## tetragonal AlCu$_2$InTe$_4$ (100) surface (space group I$\bar{4}$), 9.1 Å film
PET-OMat-S (machine-learned potential) results
surface energy: 0.50 J/m2

## rhombohedral Au$_2$Mg$_4$Ni (10$\bar{1}$0) surface (space group R$\bar{3}$m), 3.9 Å film
HSE06 hybrid DFT results
remark: doubtful: it includes the strain energy of another functional's geometry
surface energy: 1.05 J/m2

## monoclinic Cu$_2$F$_6$La (010) surface (space group C2/m), 4.1 Å film
SevenNet-l3i5 (machine-learned potential) results
surface energy: 0.27 J/m2

## NiAs-type BaO (11$\bar{2}$0) surface (space group P6$_3$/mmc), 3.7 Å film
HSEsol results
remark: doubtful: it includes the strain energy of another functional's geometry
surface energy: 0.36 J/m2

## Cu8Ge (space group I4/mmm), (100) surface, 7.6 Å film
HSE06 hybrid DFT results
remark: doubtful: it includes the strain energy of another functional's geometry
surface energy: 1.40 J/m2

## melilite-type Be$_2$O$_7$SiY$_2$ (100) surface, 7.3 Å film
HSE06 hybrid DFT results
surface energy: 1.29 J/m2

## hexagonal AlBaCu$_2$ (10$\bar{1}$0) surface (space group P6$_3$/mmc), 3.7 Å film
DFT (PBEsol) results
surface energy: 1.17 J/m2

## monoclinic AsSc$_5$Se$_5$ (100) surface (space group C2/m), 11.4 Å film
DFT-LDA results
remark: doubtful: it includes the strain energy of another functional's geometry
surface energy: 1.54 J/m2

## tetragonal BrCl$_5$PtTl$_2$ (100) surface (space group I4mm), 6.9 Å film
r2SCAN+rVV10 results
surface energy: 0.22 J/m2

## orthorhombic GaPSr (001) surface (space group Pnma), 8.7 Å film
r2SCAN meta-GGA results
surface energy: 0.70 J/m2

## PbO2 (space group Pnma), (100) surface, 8.1 Å film
MACE-MPA-0 (machine-learned potential) results
surface energy: 0.50 J/m2

## orthorhombic EuNiSi$_2$ (001) surface (space group Cmcm), 4.0 Å film
PBEsol+U+SOC results
remark: not the ground state; doubtful: it includes the strain energy of another functional's geometry
surface energy: 1.35 J/m2

## trigonal Ge$_2$NiPdPt$_2$ (11$\bar{2}$0) surface (space group P3m1), 8.0 Å film
HISS results
remark: doubtful: it includes the strain energy of another functional's geometry
surface energy: 1.64 J/m2

## LaY4As5 (space group C2/m), (110) surface, 7.8 Å film
rMS-RPBEl results
remark: doubtful: it includes the strain energy of another functional's geometry
surface energy: 1.31 J/m2

## cubic AgAuMgTi (110) surface (space group F$\bar{4}$3m), 9.1 Å film
GAM results
remark: doubtful: it includes the strain energy of another functional's geometry
surface energy: 1.36 J/m2

## KGdTe4 (space group P4/nbm), (100) surface, 6.7 Å film
r2SCAN meta-GGA results
surface energy: 0.38 J/m2

## monoclinic MgSc$_5$Se$_6$ (010) surface (space group C2/m), 5.7 Å film
r2SCAN+D3(BJ)-ATM results
remark: doubtful: it includes the strain energy of another functional's geometry
surface energy: 1.12 J/m2

## hexagonal AlC$_2$SbZr$_4$ (11$\bar{2}$0) surface (space group P$\bar{6}$m2), 6.7 Å film
r2SCAN meta-GGA results
surface energy: 1.78 J/m2

## Ba3Pd2Ga2 (space group Immm), (010) surface, 9.8 Å film
DFT (PBEsol) results
surface energy: 0.64 J/m2

## monoclinic PtTa$_5$ (110) surface (space group C2/m), 6.3 Å film
MACE-MPA-0 (machine-learned potential) results
surface energy: 2.59 J/m2

## orthorhombic Co$_2$SnZr$_2$ (110) surface (space group Cmmm), 3.7 Å film
MACE-MPA-0 (machine-learned potential) results
surface energy: 1.73 J/m2

## hexagonal CdS$_2$SeZn$_2$ (10$\bar{1}$0) surface (space group P6$_3$mc), 6.8 Å film
HSE06 hybrid DFT results
surface energy: 0.32 J/m2

## tetragonal NiTi$_2$W (110) surface (space group P4/mmm), 8.8 Å film
DFT (PBEsol) results
surface energy: 2.50 J/m2

## ZrPtSi2 (space group Cmcm), (001) surface, 5.9 Å film
DFT (PBEsol) results
surface energy: 1.76 J/m2